## TbPdSb2 (P4/nmm), gap: HSE06
an index that was given by hand results
remark: with an index that was given by hand
best focus (BF) difference between two pitches on the photomask: 8.5 nm
thickness giving an optical density (OD) of 3 at a wavelength of 193 nm: 48 nm
contrast for dense lines and spaces on the mask: 93.5 %
film RI at 193 nm: 1.57
extinction coefficient k of the film at 193 nm: 2.27

## BaPdGa6 (P4/mmm)
PBEsol results
logarithmically averaged phonon energy ħω_log: 11.8 meV
intrinsic London penetration depth: 46 nm
clean-limit coherence length: 1593 nm
electron–phonon coupling constant times mean square phonon energy: 100 meV²

## CuTa₂Te₄ (Pm, #6)
vdW-DF3-opt2 results
theoretical energy band gap: 0.00 eV

## Mg₄P₃Rb (P4/mmm, #123)
strained cells' levels (r2SCAN, without spin-orbit coupling) results
CBM deformation potential E_def: 2.8 eV

## orthorhombic indium orthovanadate
G0W0 with spin-orbit coupling results
theoretical energy band gap: 5.51 eV

## As₂Li₄Y (R3̄m, #166)
PBEsol results
theoretical energy band gap: 0.00 eV

## CoFe₂Mn (I4/mmm, #139)
r2SCAN, with independent particles results
extinction coefficient k of the film at 193 nm: 1.96
film RI at 193 nm: 1.04
thickness giving an optical density (OD) of 3 at a wavelength of 193 nm: 57 nm

## NaZn2AlS4 (I-42m)
HSE06 results
theoretical energy band gap: 3.65 eV